monoclinic Ca2Se6Tl3U (C2/m) by HSE06 hybrid DFT -> calculated least direct gap 1.80 eV
Tl2TiCl2F4 (C2/m) by HSE06 hybrid DFT -> calculated least direct gap 3.84 eV, calculated band gap with spin-orbit coupling 3.75 eV, calculated least direct gap with spin-orbit coupling 3.82 eV
NaIrF5 (C2/c) by HSE06 hybrid DFT -> calculated least direct gap 2.37 eV
cubic H6MgNaRh (F-43m) by r2SCAN meta-GGA -> calculated least direct gap 3.85 eV